Calculated properties

Formula & Symmetry & System & Functional & Remark & Result \\
\hline
amorphous ternary oxide containing gallium and zinc in a mole ratio of 1 to 5 & - & Zn atom (neighbours O at 1.92, 1.99 and 2.03 Å; H at 1.71 Å; nearest metal Zn at 2.93 Å; 1.71 Å from the defect) at an O vacancy holding one H (charge 0; as H on metal; the missing O was bonded to 5 Zn; nearest metals Zn at 2.0 Å, Zn at 2.2 Å, Zn at 2.2 Å, Zn at 2.4 Å and Zn at 2.5 Å) & r2SCAN & a learned potential made the glass; it may ionize in a larger cell; this form is never the stable one in HSE06 & net s spin on the atom (in its PAW sphere) 0.003 electrons; net p spin on the atom (in its PAW sphere) 0.006 electrons; net d spin on the atom (in its PAW sphere) 0.002 electrons \\
an extra Re atom in amorphous Ti35Al15N50 & - & relaxed from the largest voids, mean over sites & r2SCAN & a learned potential made the glass & Bader charge of Re (at the easiest hop's saddle) 0.00 e; Bader volume of Re (at the easiest hop's saddle) 20.1 Å³; magnetic moment of Re (at the easiest hop's saddle) 0.1 μB; distance from Re to its nearest atom (at the easiest hop's saddle) 2.01 Å \\
CH$_{3}$NH$_{2}$ adsorbed on the Si/Ti-terminated Ti$_{5}$Si$_{3}$(0001) surface & - & - & optB88-vdW//rev-vdW-DF2 & the same calculation in rev-vdW-DF2 missed its lab check on binding energies; the program warned about an electronic state & harmonic free energy of adsorption at 10 Pa (200 °C) -0.19 eV; harmonic free energy of adsorption at 10 Pa (300 °C) 0.05 eV; harmonic free energy of adsorption at 10 Pa (400 °C) 0.29 eV \\
protolytic elimination of HBr from Sc(CH$_{3}$O)Br$_{2}$ + CH$_{3}$OH to form Sc(CH$_{3}$O)$_{2}$Br in the gas phase & - & - & collision-limit rate theory on PW6B95-D3(BJ)//ωB97X-D3(BJ) & the same calculation in ωB97M-V missed its lab check on rates; no saddle was found, and the real rate may be far lower; the pair may be trapped as a complex & log10 of an upper bound on the rate constant in cm³ molecule⁻¹ s⁻¹ (100 °C, high-pressure limit) -14.2; log10 of an upper bound on the rate constant in cm³ molecule⁻¹ s⁻¹ (200 °C, high-pressure limit) -13.3; log10 of an upper bound on the rate constant in cm³ molecule⁻¹ s⁻¹ (300 °C, high-pressure limit) -12.7; log10 of an upper bound on the rate constant in cm³ molecule⁻¹ s⁻¹ (400 °C, high-pressure limit) -12.3 \\
nitrogen substituting for oxygen near the interface of amorphous HfO$_{2}$ on amorphous InGa$_{3}$Zn$_{2}$O$_{8}$ & - & 2.3 Å into the amorphous InGa3Zn2O8 from interface 1 & HISS & one site in one model; the glass itself may hold the carrier; includes a wider rearrangement of the stack; its depth differs with its charge; the same calculation in HSE06 missed its lab check & transition level above valence band of amorphous InGa3Zn2O8 (+4/+1) 2.85 eV \\
amorphous ternary oxide containing gallium and zinc in a mole ratio of 1 to 2 & - & O atom (bonded to 2 Ga and 1 Zn; 2.82 Å from the defect) at interstitial H (charge -1; as H on metal; nearest metals Ga at 1.7 Å, Zn at 1.7 Å, Ga at 2.6 Å, Zn at 2.9 Å and Zn at 3.3 Å) & HSE06 on r2SCAN geometries & such values missed their lab check; a learned potential made the glass; usually not the lowest form at this charge; the sign means little, as η is near 1 & quadrupole coupling C_Q of ¹⁷O 5.05 MHz \\
Si(CH$_{3}$)$_{2}$(OH)$_{2}$ + H$_{2}$O → Si(CH$_{3}$)(OH)$_{3}$ + CH$_{4}$ protolysis transition state in the gas phase & - & singlet path & ωB97X-D3(BJ) & - & H-C distance (forming bond) 1.36 Å; H-C Mayer bond order (forming bond) 0.45 \\
Pt(111)/Pca2_1-Hf$_{0.5}$Zr$_{0.5}$O$_{2}$(111)/Pt(111) junction in short circuit & - & 6 cation planes thick, ordered alloy, fcc Pt strained to fit the film, abrupt single-domain model, polarization counted from cubic fluorite, with Nb in place of all the outermost cations and 1/2 O added for each outermost cation at its top interface, polarized away from the top interface & RPBE on r2SCAN+rVV10 geometries & not checked against measurements; an electrode reconstructed; an electrode reconstructed in the reference capacitor & shift of the top interface's electron barrier from the stoichiometric interface's -0.37 eV \\
hydroxylated α-Al$_{2}$O$_{3}$(0001) (15.3 bridging OH nm⁻²) & - & reaction O-H* + Nb(OEt)5 → O-Nb(OEt)4* + EtOH (first ligand exchange), 1.37 nm² cell & r2SCAN+rVV10 & - & H-O distance at the transition state (a bond that the reaction forms) 1.66 Å; Nb-O distance at the transition state (a bond that the reaction forms) 2.11 Å; O-H distance at the transition state (a bond that the reaction breaks) 0.99 Å; Nb-O distance at the transition state (a bond that the reaction breaks) 1.98 Å; lower bound on the transition state's imaginary frequency 1068 cm-1 \\
amorphous ternary oxide containing gallium and zinc in a mole ratio of 5 to 1 & - & O atom (bonded to 2 Ga and 1 Zn at 1.85 to 1.95 Å), defect-free, quenched sample 6 & r2SCAN & such values missed their lab check; a learned potential made the glass & quadrupole coupling C_Q of ¹⁷O 5.66 MHz; field-gradient asymmetry η 0.69 \\
HfB2 & P6/mmm & V migration by the vacancy mechanism, on Hf's site, paired with a vacancy of Hf, rich limits set by the pure elements or spontaneous vacancies, ignoring other compounds & RPBE on r2SCAN geometries & the same calculation in r2SCAN missed its lab check; may not be converged with the cell's size; diffusion in real samples may be far faster & activation energy of diffusion with equilibrium vacancies (Hf-rich) 9.80 eV; activation energy of diffusion with equilibrium vacancies (B-rich) 6.86 eV \\
clean Ge(001)-(2×1) & - & reaction AsCl3(g) → AsCl2* + Cl* (dissociative adsorption; the two halves go to the two atoms of one dimer) at whichever two nearby dimer atoms give the lowest path (bare Ge and bare Ge), 2.56 nm² cell & HSE06-D3(BJ)//r2SCAN+rVV10 & not checked against measurements & adsorption energy before reaction (negative if bound) -0.73 eV; reaction energy (from the separated reactants to the product) -2.70 eV \\